DFT results

compound; symmetry; system; theory; remark; result
cubic K₂NaMoF₆; No. 225; -; HSE06 with independent particles, at long wavelengths; -; "long-wavelength birefringence in the independent-particle approximation with HSE06 bands 0.000; zero-frequency refractive index n(0) from HSE06 bands in the IPA 1.45"
double perovskite Ba2NiMoO6; Fm-3m; -; r2SCAN+U with independent particles and r2SCAN+U's gap, at 589 nm; -; "birefringence Δn at 589 nm for a photon energy below the direct gap 0.001; index of refraction at λ = 589 nm (if hν is below the direct bandgap) 2.59"
chalcopyrite MgSnAs₂; No. 122; -; DFT-r2SCAN; -; electronic contribution to the dielectric constant from r2SCAN 9.63
cubic VCo(221) slab; No. 221; -; DFT-r2SCAN; -; work function 4.05 eV
tetragonal KPt₄Ge₂; No. 136; -; DFT-r2SCAN; -; average volume per atom 17.6 Å3/atom
tetragonal Ba₂ZnN₂; No. 139; -; B3LYP, of the electrons alone, at long wavelengths; -; "birefringence 0.491; optical index n 2.342"
rhombohedral Sc₃GaO₆; No. 148; -; DFT-HSE06; -; calculated smallest direct gap 6.37 eV
tetragonal ZnIn₂SnSb₄; No. 121; -; HSE06 with spin-orbit coupling where it matters, at 300 K; -; electron density-of-states effective mass (HSE06) 0.01 m0
tetragonal NaErMo₂O₈; No. 82; -; r2SCANh; -; average volume per atom 12.3 Å3/atom
scheelite SrWO₄; -; carriers: electrons; a thermal average over PBEsol's bands (fitted to HSE06's, with spin-orbit coupling); not converged; electron conductivity effective mass (HSE06) 3.370 m0
4H-ZnS(21-30) slab; No. 186; -; DFT-r2SCAN; -; specific surface energy 0.56 J/m^2
Fe4Zn; R-3m; -; DFT-r2SCAN; -; "maximum local magnetic moment 2.76 Bohr magnetons; net magnetization 1.99 T; absolute spin polarisation at the Fermi level 36 %; min(E_non-FM) − E_FM 93 meV per magnetic atom"
trigonal ordered Ta₁.₅Nb₀.₅C; No. 156; -; r2SCAN, with independent particles; -; "film extinction coefficient at 365 nm 2.36; film refractive index at 365 nm 2.94"
cubic HfMoTc₂(331) slab; No. 225; -; DFT-r2SCAN; -; work function 4.20 eV
tetragonal SnTe₂; No. 122; -; a calculation of effective masses (r2SCAN on HSE06+D3's structure, without spin-orbit coupling); -; "abs(E_c↑ − E_c↓) 0.00 eV; splitting between the lowest and next conduction bands at the conduction band minimum 0.19 eV; minimum splitting between the top two valence bands near the VBM 0.03 eV; minimum eigenvalue of the hole effective-mass tensor 0.45 m0; hole effective mass in the heaviest direction 0.50 m0; energy separation between the VBM and the opposite-spin valence band edge 0.00 eV"
tetragonal Cu₂BeSiTe₄; No. 82; -; HSEsol; -; magnetic moment per atom 0.00 Bohr magnetons per atom